Simulation summary

LDA gives tetragonal SiC (space group P-4m2) (+1% (001) biaxial strain, out-of-plane dimension fixed) an electronic density of states near the Fermi level (within about 0.2 eV) of 0.261 states/eV per atom, an energy relative to the unstrained structure of 2.496 meV/atom and a mean in-plane stress σ_∥ (positive = tensile) of 3.759 GPa. HSE06 predicts that orthorhombic V2Pd3Pt3 (space group Fmmm) has a volume of 14.8 Å³/atom. r2SCAN predicts that triclinic Cu4P3Se4 (space group P-1) has a volume of 20.0 Å³/atom. r2SCAN predicts that monoclinic KMgCuO2 (space group P2/c) (remark: doubtful) has a hole effective mass m_h* harmonically averaged over directions of 0.941 mₑ. MEAM (force field) predicts that trigonal Mn2Fe5Co (space group P3m1) (remark: without LO-TO splitting) has a top zone-centre optical mode of 274 cm⁻¹. r2SCAN predicts that cubic Cs2RbIrO6 (space group Fm-3m) has a formation energy of -1.11 eV per atom. PBEsol gives trigonal CoNi3Cu2 (space group P3m1) (uniaxially strained by +1.2% along [11-20]) a length of lattice vector a of 2.464 Å, a lattice parameter c of 12.12 Å, a density ρ of 9.352 g/cm3, a ⟨d_NN⟩ of 2.448 Å, a smallest first-neighbour distance of cobalt of 2.432 Å and a longest Co–neighbour distance in the first coordination sphere of 2.496 Å. PET-MAD-S 1.6 (machine-learned potential) gives orthorhombic CaYZn2Ga4 (space group Amm2) a formation energy of -0.50 eV per atom.